Computed values

Crystal; Space group; Theory; Result; lab value
V₄Mg₂O₉; C2/c; DFT (r2SCAN); "crystallographic density D_x 4.44 g cm⁻³; ΔE vs. competing phases 24 meV atom⁻¹; cohesive energy 5.92 eV per atom; density of states at the Fermi level 0.24 per eV per atom"; -
AgAsSe₂; R3̄m; DFT (r2SCAN); enthalpy of formation -0.08 eV per atom; AgAsSe2 (phase not stated): formation enthalpy = -54.4 kJ/mol (298 K, EMF)
GeSb₄S₇; P3̄m1; r²SCAN+D4; V/N 23.7 Å^3/atom; -
PtSc₂Si₃; P2₁/m; DFT (r2SCAN); "average surface energy of the equilibrium crystal shape 1.234 J m⁻²; percentage of total facet area from the dominant form in the equilibrium morphology 22 %; flatness of the minimum-surface-energy crystal shape 1.36; elongation of the crystal's equilibrium form 1.07; equilibrium morphology sphericity 0.93; energy of formation for a particle 5 nanometres in size -0.708 eV per atom"; -